r2SCAN+rVV10 with HSE06 band edges predicts that Pnma BaBr2(001) on I-42d CuGaS2(101) has a valence offset (film less substrate) of -1.60 eV and a conduction offset (film less substrate) of 1.41 eV.
r2SCAN+rVV10 with HSE06 band edges predicts that CaTiO<sub>3</sub>(010) on top of Ca<sub>2</sub>Ta<sub>2</sub>O<sub>7</sub>(100), fit 2 has a valence offset (film less substrate) of -1.91 eV and a conduction offset (film less substrate) of -1.69 eV.
r2SCAN+rVV10 gives a Nd<sub>2</sub>O<sub>2</sub>Se(01-11)/Cu<sub>2</sub>MgSiS<sub>4</sub>(010) junction a work of separation of 0.474 J/m², a shortest distance across of 2.55 Å and an interface dipole of -0.690 eV.
r2SCAN+rVV10 with HSE06 band edges gives the PtSeTe/ZrS<sub>2</sub> vdW heterojunction (remark: unreliable, as it has next to no gap; this method failed a lab check: barrier for holes) a hole barrier from the lower sheet into the upper of -1.88 eV.
r2SCAN+rVV10 with HSE06 band edges gives Sn(100) bonded to SrO(110) an electron barrier of 1.14 eV.
HSE06+SOC gives In0.1875Al0.125Ga0.6875As/In0.4375Ga0.5625As0.4375P0.5625 on GaAs(001) an electron barrier from the first layer into the second of 0.0131 eV, a hole barrier from the first layer into the second of 0.197 eV, a calculated first layer's gap of 1.23 eV and a calculated second layer's gap of 1.44 eV.
r2SCAN+rVV10 predicts that a Ba<sub>2</sub>ZnN<sub>2</sub>(001)/MgO(100) junction has a work of separation of 0.618 J/m², a shortest distance across of 2.36 Å and an interface dipole of -2.01 eV.
r2SCAN+rVV10 predicts that Ta(110) bonded to Ta-ended Ta<sub>2</sub>N(0001) has a work of separation of 5.89 J/m², a work of adhesion (at most twice the metal's surface energy) of 5.72 J/m², a contact angle of 0 degrees and a spacing of 2.35 Å.